Simulation summary

With HSE06, we obtain for orthorhombic Ag6Pd2Sn3Sb (space group Pmm2) a density of states within about 0.4 eV of the Fermi energy of 0.355 states/eV per atom.

With r²SCAN, we obtain for Sc6AsP2Sb3 (space group C2/m) (-1% biaxial strain in the (010) plane) a density of states within about 0.4 eV of the Fermi energy of 0.192 states/eV per atom, an energy difference ΔE with respect to the unstrained lattice of 2.359 meV per atom and a mean in-plane stress (negative in compression) of -1.690 GPa.

Calculations on cubic Zn6InO8 (space group Fm-3m) with r²SCAN (remark: doubtful: the average over energy may be far from the value at the Fermi level itself, and can even change the other way) yield a density of states within about 0.4 eV of the Fermi energy of 0.301 states/eV per atom.

With GGA-PBEsol, we obtain for orthorhombic LaIn2O4 (space group Cmcm) a density of states within about 0.4 eV of the Fermi energy of 0.237 states/eV per atom, a Hill-averaged shear modulus GH of 43.58 GPa, an aggregate Young's modulus Y (VRH) of 118.1 GPa, a polycrystalline Poisson's ratio ν (Hill average) of 0.355, an aggregate compressional wave velocity VP of 5.183 km/s and a S-wave velocity of the polycrystalline material of 2.454 km/s.